Computed values

With r2SCAN, we obtain for Zn6Hf2Y in P6/mmm a states at Fermi level with spin-orbit coupling of 0.45 per eV per atom and a cohesive energy with spin-orbit coupling of 3.07 eV/atom.

With r2SCAN+rVV10, we obtain for Ba3Te2Br in C2/m a states at Fermi level with spin-orbit coupling of 0.35 per eV per atom.

With r2SCAN, we obtain for PtPdScCa in F-43m a states at Fermi level with spin-orbit coupling of 0.54 per eV per atom.

Calculations on Ni2Ta3Zr in Fmm2 with r2SCAN yield a states at Fermi level with spin-orbit coupling of 0.93 per eV per atom and a cohesive energy with spin-orbit coupling of 6.44 eV/atom.

Calculations on Hf4CuGe in I422 with r2SCAN yield a states at Fermi level with spin-orbit coupling of 1.13 per eV per atom.

Calculations on Bi3Co2La7 in Cmmm with r2SCAN+rVV10 yield a states at Fermi level with spin-orbit coupling of 0.63 per eV per atom.

Calculations on Sc5Mg2Pd2Au in P4/mbm with r2SCAN yield a states at Fermi level with spin-orbit coupling of 0.58 per eV per atom.

Calculations on BaAu2Zn6 in P4/mmm with r2SCAN yield a states at Fermi level with spin-orbit coupling of 0.33 per eV per atom.

Calculations on Mg6Sb2N in Fm-3m with r2SCAN yield a states at Fermi level with spin-orbit coupling of 0.49 per eV per atom.

Calculations on PuCu2K3Cl9 in C2/m with r2SCAN+rVV10 yield a states at Fermi level with spin-orbit coupling of 0.31 per eV per atom.

Calculations on PbAl3Ga2Ba5 in P-6m2 with r2SCAN yield a states at Fermi level with spin-orbit coupling of 0.27 per eV per atom.

Calculations on RhPb in P6/mmm with r2SCAN yield a states at Fermi level with spin-orbit coupling of 0.36 per eV per atom.

With r2SCAN, we obtain for CuPtZr2 in P21/m a states at Fermi level with spin-orbit coupling of 0.68 per eV per atom and a cohesive energy with spin-orbit coupling of 5.74 eV/atom.

Calculations on CuSbSe2 in Pm with r2SCAN+rVV10 yield a states at Fermi level with spin-orbit coupling of 0.04 per eV per atom.

With r2SCAN, we obtain for Pt3TiY2Ge4 in P-4m2 a states at Fermi level with spin-orbit coupling of 0.38 per eV per atom.

Calculations on YPd4Sn in C2/m with r2SCAN yield a states at Fermi level with spin-orbit coupling of 0.37 per eV per atom.

With r2SCAN, we obtain for InPt2Ca in P63/mmc a states at Fermi level with spin-orbit coupling of 0.41 per eV per atom.

Calculations on Mg2CuAgBi2 in Pm with r2SCAN yield a states at Fermi level with spin-orbit coupling of 0.18 per eV per atom.

With r2SCAN, we obtain for Au2MgSc2 in P4/mbm a states at Fermi level with spin-orbit coupling of 0.70 per eV per atom.

With r2SCAN, we obtain for GaRu5W2B2 in P4/mbm a states at Fermi level with spin-orbit coupling of 0.24 per eV per atom.

Calculations on UAu2Al in Pnma with r2SCAN yield a states at Fermi level with spin-orbit coupling of 0.76 per eV per atom.

Calculations on Ta8B11 in Imm2 with r2SCAN yield a states at Fermi level with spin-orbit coupling of 0.22 per eV per atom and a cohesive energy with spin-orbit coupling of 7.55 eV/atom.

With r2SCAN, we obtain for AlAuSr in P213 a states at Fermi level with spin-orbit coupling of 0.25 per eV per atom.

Calculations on PdFeTe4 in P2/m with r2SCAN+rVV10 yield a states at Fermi level with spin-orbit coupling of 0.59 per eV per atom.